Calculated properties

With rSCAN, we obtain for a nanosheet of MoReSe4 (Cm, #8) (2 layers) a density of electronic states g(E) within roughly 0.2 eV on either side of the Fermi level of 0.411 states/eV per atom. Calculations on CHfTi (Cmmm, #65) with DFT-r2SCAN yield a density of electronic states g(E) within roughly 0.2 eV on either side of the Fermi level of 0.535 states/eV per atom. With DFT (LDA), we obtain for Ge2P2Te (P-3m1, #164) a density of electronic states g(E) within roughly 0.2 eV on either side of the Fermi level of 0.424 states/eV per atom. Calculations on orthorhombic GeNi (Pnma, #62) with DFT-PBE yield a density of electronic states g(E) within roughly 0.2 eV on either side of the Fermi level of 0.273 states/eV per atom. With DFT (LDA), we obtain for the (100) surface of V3B4 (Immm) (7.4 Å film) a density of electronic states g(E) within roughly 0.2 eV on either side of the Fermi level of 0.447 states/eV per atom. With DFT-r2SCAN, we obtain for CoCu (C2/m) a density of electronic states g(E) within roughly 0.2 eV on either side of the Fermi level of 0.587 states/eV per atom, a Fermi velocity averaged over the Fermi surface of 4.053 10⁵ m/s, a spin polarization near EF of -51.57 % and a maximum local spin moment of 1.814 μB. Calculations on NbW (Cmmm, #65) with DFT (LDA) yield a density of electronic states g(E) within roughly 0.2 eV on either side of the Fermi level of 0.566 states/eV per atom and a Fermi velocity averaged over the Fermi surface of 8.215 10⁵ m/s. Calculations on the (010) surface of TiTaAl4 (Amm2) (5.9 Å film) with DFT-PBEsol yield a density of electronic states g(E) within roughly 0.2 eV on either side of the Fermi level of 0.646 states/eV per atom.